DFT results

When manganese telluride (Fm-3m) (external pressure of 3 GPa) is calculated with r2SCAN (remark: doubtful: it includes the strain energy of another functional's geometry), the relative enthalpy ΔH (vs. zincblende) is -51.87 meV per atom.
We ran MACE-MPA-0 (machine-learned potential) on barium aluminum niobate (P4/mmm) (remark: without LO-TO splitting) and found that its highest Γ-point phonon frequency is 631 cm-1.
We ran PBE on HfZrNb2O8 (P-4m2) (-2% biaxial strain in the (001) plane) and found that its strain energy E_s is 16.49 meV per atom and its mean in-plane normal stress in the tension-positive convention is -11.76 GPa.
When BaGeBr₄ (P4/nmm) is calculated with rev-vdW-DF2, the calculated density is 4.640 g cm⁻³, the nearest-neighbor distance averaged over all atoms is 2.884 Å, the lattice parameter a is 5.497 Å, the c-axis lattice parameter is 12.55 Å and the mean distance between the Br site and its first-shell neighbors is 3.354 Å.